When yttrium replacing silicon in zinc-blende silicon carbide (1 × 10^20 defects per cm^3, each with charge +1 and 2 unpaired electrons, no phonon scattering by free carriers) is calculated with HSE06 (partly with r²SCAN force constants) + T-matrix and Boltzmann transport (remark: the same calculation in r2SCAN missed its lab check on dopants that give free carriers; the defect's scattering is probably a little low; leaves out scattering by the defect's spin or reorientation; may not be converged in the phonon mesh; from a small supercell, whose images affect the defect strongly), the phonon thermal conductivity k$_{ph}$ at 300 K for a Casimir length of 20 nm is 29.3 W m-1 K-1, the phonon thermal conductivity k$_{ph}$ at 300 K for a Casimir length of 100 nm is 60.9 W m-1 K-1 and the phonon thermal conductivity k$_{ph}$ at 300 K for a Casimir length of 1000 nm is 91.2 W m-1 K-1.